Task: estimate the GGA-PBEsol result for the point defect Al_{Mg} in NiPdMg₂ [P4/mmm] (1 out of 16).
Answer: N(E) within ~0.4 eV of E_F 0.367 states/eV per atom

Q: What does HSE give for Sn₄CuNiCa₂ [Amm2]?
A: The theoretical bandgap is 0.00 eV.

Task: estimate the PET-OMAD-S (machine-learned potential) result for CdPb₂SnTe₄ [P2/m].
Answer: bulk modulus K 44 GPa

Q: What does GGA-PBEsol give for the neutral point defect Siᵢ in TaSi₂C₃ [Cm] (supercell size: 36 atoms)?
A: The N(E) within ~0.4 eV of E_F is 0.206 states/eV per atom.